{"compound": "amorphous SiBCN with 8% H (modelled as Si28B24N54C8H10)", "system": "reaction B-C + H2 → B-H + H-C of one molecule with one B-C bond, at one 1.61 Å bond picked as typical, with the attacked B bonded to 2 N and 1 C, and the leaving C to 1 B and 3 Si at angles of 102°, 110° and 132° to the bond, in the product", "method": "r2SCAN+rVV10", "remark": "the glass is a bond-switching model", "B–C distance for the scissile bond (attacked to departing atom) [Å]": 2.78, "distance between the attacked B and the attacking H of the molecule [Å]": 1.20, "distance between the attacking H of the molecule and the transferred H [Å]": 2.24, "distance d(C–H) between the leaving and transferred atoms [Å]": 1.09}